cubic Zr₃In₂N (P4₁32), (1 1 0) surface plane / DFT-r2SCAN / WF 4.00 eV
cubic Th₃Ni₃Sn₄ (I-43d), (1 1 0) surface plane, spin-restricted / DFT-r2SCAN / WF 3.85 eV
CaPt3P (P4/nmm), (101) surface / DFT-r2SCAN / WF 4.39 eV
NbAuAl2 (P4/mmm), (111) surface / DFT-r2SCAN / WF 4.62 eV
4H-Ag (P63/mmc), (10-10) surface / DFT-r2SCAN / WF 4.35 eV [lab value: Ag (Fm-3m): work function = 4.74 eV]
tetragonal Ta₂CrB₂ (P4/mbm), (2 0 1) surface plane, spin-restricted / DFT-r2SCAN / WF 4.59 eV
Ti3GaH (Pm-3m), (221) surface / DFT-r2SCAN / WF 3.94 eV
Cu2ZnAl (Pmm2), (110) surface / DFT-r2SCAN / WF 4.62 eV